Computed values

When a 2D sheet of NbAlSe2Te2 is calculated with HSEsol, the calculated E_gap is 0.00 eV.

We ran SCAN on monoclinic WNbO4 [P2_1/c, no. 14] (pressurized to 6 GPa) and found that its calculated E_gap is 0.00 eV.

We ran HSE06@PBE on rhombohedral ordered SnS1.75Se0.25 [R3m, no. 160] (biaxial ε∥ = -1.6%, (10-10) plane) and found that its calculated E_gap is 1.49 eV.

We ran r2SCAN+D3(BJ) on orthorhombic antimony tritelluride (Sb2Te3) [Pnma, no. 62] and found that its calculated E_gap is 0.45 eV. In the lab, Sb2Te3 (tetradymite, R-3m) shows a band gap of 0.3 eV (298 K).